{"formula": "Li₂TiS₃", "sg": "Fddd, #70", "xc": "hybrid DFT (HSE06)", "theoretical band gap [eV]": 1.63}
{"formula": "YAc₃Be₄O₁₀", "sg": "P1, #1", "xc": "hybrid DFT (HSE06)", "theoretical band gap [eV]": 5.92}
{"formula": "InGe₃Te", "sg": "P6₃mc, #186", "xc": "hybrid DFT (HSE06)", "theoretical band gap [eV]": 0.40}
{"formula": "ordered MgTe₀.₅Se₀.₅", "sg": "P6₃/mmc, #194", "case": "start: r²SCAN", "xc": "GW (G₀W₀@r²SCAN)", "theoretical band gap [eV]": 2.29}
{"formula": "ScZrCN", "sg": "R3m, #160", "xc": "DFT (r2SCAN)", "theoretical band gap [eV]": 0.00}
{"formula": "Li₃TaMo₂Os₂Ir₄", "sg": "Immm, #71", "xc": "r²SCAN+rVV10", "theoretical band gap [eV]": 0.00}
{"formula": "Be₅PtTe₆", "sg": "P4₂/mmc, #131", "xc": "hybrid DFT (HSE06)", "theoretical band gap [eV]": 1.90}
{"formula": "HfI₂", "sg": "P6₃/mmc, #194", "xc": "HSE06+D3", "theoretical band gap [eV]": 0.89}